crystal & system & method & remark & core-level Ti 2p3/2 binding energy (from the Fermi level, calibrated to one measured line) [eV] \\
\hline
clean TiN(100) slab & surface Ti atom (bonded to 5 N, and to Si of the adsorbate; 0.1 Å below the adsorbate-free surface's top heavy atom) beside reacted SiMeCl3 (split into CH3Cl2Si (on Ti) and Cl (on Ti)), θ = 0.86 nm⁻² & RPBE ΔSCF on r²SCAN+rVV10 geometries & its lab check passed, but had no case like this; its calibration, in a metal, may not carry over; other products may be lower & 454.75 \\